Computed values

formula & space group & case & functional & remark & calculated smallest direct gap [eV] \\
\hline
Bi2S2Te & R-3m & sheet, 2 layers & r2SCAN+D3(BJ) & - & 1.555 \\
MoSeTe & Imm2 & sheet, 1 layer & TASK & - & 1.374 \\
KIrS2 & P-3m1 & - & HSE & - & 2.549 \\
NaPbIrH$_{6}$ (110) & F$\bar{4}$3m, #216 & thickness t = 7.8 Å & HSE & - & 2.764 \\
ordered Mg$_{0.5}$Hg$_{0.5}$Te (110) & I$\bar{4}$2d, #122 & thickness t = 6.8 Å & r2SCAN+D3(BJ) & - & 1.882 \\
RbAg2Cl3 & - & (010) film, about 8 Å thick (on the ordered crystal's own axes), with Cu for the outermost Ag & GGA-PBEsol & - & 0.747 \\
Mg$_{2}$Zn$_{3}$S$_{2}$Te$_{3}$ & R3m, #160 & - & HSE & - & 1.627 \\
Cs$_{3}$ReO$_{4}$ (100) & I$\bar{4}$2m, #121 & thickness t = 13.4 Å & HSE & - & 2.209 \\
Cu2SiSSe2 & Cmc21 & (100) surface, 5.7 Å film & MS-PBEl & - & 1.855 \\
MgBeZnTe$_{3}$ & P3m1, #156 & - & HSE & - & 2.797 \\
Pb3SSeTe (100) surface & C2/m & 6.5 Å thick film & MS-B86bl & doubtful: the gap is so narrow that the bands may be crossed or inverted & 0.467 \\
lanthanum diselenide & Immm, #71 & - & GW (G0W0 from r2SCAN) & - & 2.196 \\